Task: estimate the r²SCAN (VASP) result for substitutional Al solute on the Si site at a coherent (111) twin boundary in Si (silicon) [Fd3̄m] (defect charge 0, associated carrier present (high-doping regime), vs. its site in the bulk) (remark: not checked against measurements).
Answer: site energy (1.2 Å from the fault's middle, in hexagonal stacking) -0.063 eV, site energy (2.0 Å from the fault's middle, in cubic stacking) -0.055 eV, site energy (4.3 Å from the fault's middle, in cubic stacking) -0.014 eV, site energy (5.1 Å from the fault's middle, in cubic stacking) -0.009 eV and site energy (7.5 Å from the fault's middle, in cubic stacking) -0.001 eV